{"formula": "orthorhombic CrPdO₄", "sg": "Cmmm", "xc": "r2SCAN", "formation enthalpy [eV/atom]": -1.30}
{"formula": "vanadomalayaite (VCaSiO₅)", "xc": "r2SCAN+U", "formation enthalpy [eV/atom]": -3.06}
{"formula": "orthorhombic CdNa₂Cl₄", "sg": "Pbam", "xc": "r2SCAN", "formation enthalpy [eV/atom]": -1.79}
{"formula": "hexagonal HgMg₃", "sg": "P6₃/mmc", "xc": "r2SCAN", "formation enthalpy [eV/atom]": -0.15, "experimental value": "HgMg3 (phase not stated): formation enthalpy = -84.5 kJ/mol (298 K, Knudsen effusion mass spectrometry)"}
{"formula": "Sc3P2", "sg": "Pnma", "xc": "r2SCAN", "formation enthalpy [eV/atom]": -1.41}
{"formula": "tetragonal Rh₅TiSc₂B₂", "sg": "P4/mbm", "xc": "r2SCAN", "formation enthalpy [eV/atom]": -0.94}
{"formula": "orthorhombic perovskite VScO₃", "xc": "HSE06", "formation enthalpy [eV/atom]": -3.21}
{"formula": "tetragonal Mn₂PrSi₂C", "sg": "P4/mmm", "xc": "r2SCAN", "formation enthalpy [eV/atom]": -0.41}